## Ir deposition on an Ir(111) substrate by thermal ALD with sequential exposures to IrCl₃ and then Si₂H₆, doses: 10 Pa for 2 s then 100 Pa for 10 s, with 5 s purges
a mean-field microkinetic model on optB88-vdW//rev-vdW-DF2 (worse than guessing on published processes) results
remark: this model missed its lab check; some by-products' volatility is assumed; unlimited, CVD-like growth from an endless supply of gas
net per-cycle Ir growth at 300 °C: 36 atoms/nm²
net per-cycle Ir growth at 400 °C: 1500 atoms/nm²